According to r²SCAN ΔSCF on r²SCAN+rVV10 geometries, a surface Zr atom (bonded to 6 O, and to O of the adsorbate; 1.6 Å below the adsorbate-free surface's top heavy atom; one of 2 alike) beside intact adsorbed acetylacetone (enol) on hydroxylated m-ZrO₂(1̄11) slab with 4.5 bridge-bonded OH per nm² of surface (surface coverage 0.75 nm⁻²) (remark: its lab check passed, but had no case like this; at best metastable, as a reacted form is lower; a bond of the surface opens; less sure for a transition metal in a compound) has a Zr 3d5/2 binding energy shift relative to the substrate peak of -0.24 eV, a Zr 3d5/2 CLS in the initial-state approximation, relative to the substrate peak of -0.33 eV and a final-state contribution to the Zr 3d5/2 core-level shift relative to the substrate peak of 0.09 eV.